r2SCAN+D3(BJ)-ATM predicts that C2INO (space group P-1) has a lowest optical phonon frequency at Γ (imaginary shown as negative) of 31.28 cm⁻¹, a mean electronic dielectric constant ε∞ of 2.815 and an isotropically averaged refractive index n(λ → ∞) of 1.678. DFT-PBEsol predicts that Ag₂EuGaGe (space group I4mm) has a lowest optical phonon frequency at Γ (imaginary shown as negative) of 61.98 cm⁻¹. rVV10 predicts that Bi₂SSb₂SeTe₄ (space group P2/m) has a lowest optical phonon frequency at Γ (imaginary shown as negative) of 37.61 cm⁻¹. DFT-PBEsol predicts that wurtzite GaP (space group P63mc) (at 1.5 GPa) has a lowest optical phonon frequency at Γ (imaginary shown as negative) of 71.74 cm⁻¹, a mean electronic dielectric constant ε∞ of 10.28 and an isotropically averaged refractive index n(λ → ∞) of 3.205. Experimentally, GaP (F-43m) at ambient pressure has a refractive index of 3.2 (optical region). Experimentally, GaP (cubic, F-43m) at ambient pressure has an electronic permittivity of 9.1. DFT (r2SCAN) gives BaIn₃Pt (space group I4mm) a lowest optical phonon frequency at Γ (imaginary shown as negative) of 48.56 cm⁻¹. DFT-PBEsol gives AlCuSTe (space group Cc) ((001) biaxial strain, ε = +2%) a lowest optical phonon frequency at Γ (imaginary shown as negative) of 68.21 cm⁻¹. DFT-PBEsol predicts that LaS₄Sc₃ (space group Pm3̄m) ((001) biaxial strain, ε = +0.75%) has a lowest optical phonon frequency at Γ (imaginary shown as negative) of 90.52 cm⁻¹. DFT (r2SCAN) gives RbKS5 (space group Cm) a lowest optical phonon frequency at Γ (imaginary shown as negative) of 35.56 cm⁻¹, a mean electronic dielectric constant ε∞ of 3.294 and an isotropically averaged refractive index n(λ → ∞) of 1.815. DFT-PBEsol predicts that SSe₂TeZn₄ (space group Pmm2) has a lowest optical phonon frequency at Γ (imaginary shown as negative) of 50.26 cm⁻¹. DFT-PBEsol gives Ag₂PdY₃ (space group P3̄m1) a lowest optical phonon frequency at Γ (imaginary shown as negative) of 42.39 cm⁻¹, a phonon contribution to the basal-plane electrical resistivity at room temperature of 20.16 micro-ohm cm, a c-axis electron-phonon resistivity at room temperature of 23.04 micro-ohm cm, an electron-phonon coupling constant λ of 0.383 and a mean free path of electrons at room temperature of 6.401 nm. MACE-MPA-0 (machine-learned potential) predicts that AlCu₂O₂ScTe₂ (space group P4mm) has a lowest optical phonon frequency at Γ (imaginary shown as negative) of 28.77 cm⁻¹. SevenNet-0 (machine-learned potential) gives Ga2NP (space group R3m) (+3% biaxial strain in the (0001) plane, other dimensions held) a lowest optical phonon frequency at Γ (imaginary shown as negative) of 60.09 cm⁻¹.